Computed values

When Ag₄MgY₃ [P4/mmm] is calculated with DFT (r2SCAN), the interband contribution to ε_2 at 3 eV is 7.4 and the interband contribution to ε_2 at 5 eV is 5.7. We ran DFT (r2SCAN) on Y5RuIr2 [Pbam] and found that its Y 4d electron count per atom (filled states) is 2.0, its mean energy of the filled yttrium 4d states measured from the Fermi level is -2.19 eV, its Ru 4d electron count per atom (filled states) is 7.6, its mean energy of the filled ruthenium 4d states measured from the Fermi level is -1.91 eV, its Ir 5d electron count per atom (filled states) is 8.2 and its mean energy of the filled iridium 5d states measured from the Fermi level is -2.34 eV. We ran DFT (r2SCAN) on InY₂Si₂ [P4/mbm] and found that its Y 4d electron count per atom (filled states) is 2.2, its mean energy of the filled yttrium 4d states measured from the Fermi level is -2.65 eV, its In 5s electron count per atom (filled states) is 1.1, its mean energy of the filled indium 5s states measured from the Fermi level is -6.27 eV, its In 5p electron count per atom (filled states) is 2.1 and its mean energy of the filled indium 5p states measured from the Fermi level is -3.50 eV. We ran r²SCAN+rVV10 on Sn₅AgTe₆ [C2/m] and found that its formation energy is -0.2 eV atom⁻¹. When VScNaCl₆ [P-31c] is calculated with r²SCAN+U, the spontaneous magnetization is 0.16 T. When PbTl₂Rb₂Cl₆ [C2/m] is calculated with r²SCAN shifted to the HSE06 gap + SOC, the zero-frequency electronic refractive index is 1.87, the ion-clamped dielectric constant is 3.48, the refractive index at 589 nm is 1.94, the birefringence Δn at long wavelengths is 0.038, the birefringence (λ = 589 nm) is 0.056 and the Abbe number is 16. When C8H6N2O3S [P212121] is calculated with r²SCAN+rVV10, the energy above the hull (EAH) is 471 meV/atom, the cohesive energy E_c is 4.89 eV atom⁻¹ and the density ρ is 1.70 g cm⁻³. When Pd₁₂BaSi₆ [R-3m] is calculated with DFT (r2SCAN), the interband contribution to ε_2 at 3 eV is 9.2 and the interband contribution to ε_2 at 5 eV is 6.8. When Sr4AgF10 [R-3m] is calculated with DFT (r2SCAN), the Ag atomic magnetic moment μ(Ag) is 0.61 μB. When Sn₂PtY₂ [C2/m] is calculated with hybrid DFT (HSE06), the calculated band gap is 0.0 eV. We ran r²SCAN+U on Cr₅KO₈ [C2/m] and found that its K 3p electron count per atom (filled states) is 6.0, its occupied K 3p band centre relative to the VBM is -12.83 eV, its Cr 3d electron count per atom (filled states) is 4.1, its occupied Cr 3d band centre relative to the VBM is -2.46 eV, its O 2p electron count per atom (filled states) is 5.0 and its occupied O 2p band centre relative to the VBM is -3.79 eV. We ran r²SCAN+rVV10 on La₂SiAt₂ [P-3m1] and found that its m_e* (∥ ab) is 0.29 m_0 and its m_e*[001] is 1.5 m_0. When FrBe2(BO3)F2 [R32] is calculated with DFT (r2SCAN), the average partial charge on francium by Bader partitioning is 0.95 e, the average partial charge on beryllium by Bader partitioning is 1.77 e, the average partial charge on boron by Bader partitioning is 2.42 e, the average partial charge on oxygen by Bader partitioning is -1.69 e and the average partial charge on fluorine by Bader partitioning is -0.92 e. We ran DFT (r2SCAN) on Sb-121 Moessbauer spectrometry of filled skutterudite Ru₄SrSb₁₂ and found that its isomer shift at Sb nuclei (InSb standard) is -0.33 mm/s, its e²qQ for Sb is 7.97 mm/s, its V_zz(Sb) is -18.2 ×10²¹ V/m² and its EFG asymmetry (Sb) is 0.51. When In₃Pd₅ [Pbam] is calculated with DFT (r2SCAN), the average Bader volume of Pd is 17.5 Å^3 and the average Bader volume of In is 15.4 Å^3. When Cs2ThSnTe4 [P2/m] is calculated with r²SCAN+rVV10, the electron density-of-states effective mass is 1.0 m_0, the effective density of states in the conduction band at room temperature is 2.7e+19 per cm³, the gap to the next-higher conduction band is 0.61 eV, the hole effective mass is 0.64 m_0, the valence-band density-of-states effective mass is 1.0 m_0 and the N_v at room temperature is 2.5e+19 per cm³. When Nb₃S₄ [P6₃/m] is calculated with DFT (r2SCAN), the resistivity × MFP, worst axis is 108 ×10⁻¹⁶ Ω m². When CoTiSi [P-62m] is calculated with DFT (r2SCAN), the Weiss constant θ is -61 K. When CoTi₄P₆O₂₄ [R-3] is calculated with r²SCAN+U, the depth of the opposite-spin VBM below the overall VBM is 0.02 eV and the opposite-spin conduction band edge above the CBM is 0.00 eV. We ran DFT (r2SCAN) on SnCdGeO₅ [C2/c] and found that its energy above the hull (EAH) is 4 meV/atom, its cohesive energy E_c is 4.53 eV atom⁻¹, its density ρ is 6.25 g cm⁻³ and its ΔH_f (incl. SOC) is -1.721 eV atom⁻¹. We ran DFT (r2SCAN) on SrMnCoP2 [I-4m2] and found that its closest Co–P contact distance is 2.30 Å, its closest Mn–P contact distance is 2.30 Å and its closest Sr–P contact distance is 3.23 Å. When A15 Zr3Sn [Pm-3n] is calculated with DFT (r2SCAN), the Zr atomic magnetic moment μ(Zr) is 0.17 μB. When WMn₃O₆ [R3] is calculated with r²SCAN+U, the magnetic moment per atom is 0.5 μB per atom. We ran DFT (r2SCAN) on Ti3Pd3Au2 [P4/mmm] and found that its Ti 3d electron count per atom (filled states) is 2.8, its mean energy of the filled titanium 3d states measured from the Fermi level is -2.20 eV, its Pd 4d electron count per atom (filled states) is 9.2, its mean energy of the filled palladium 4d states measured from the Fermi level is -3.63 eV, its Au 5d electron count per atom (filled states) is 9.6 and its mean energy of the filled gold 5d states measured from the Fermi level is -5.25 eV.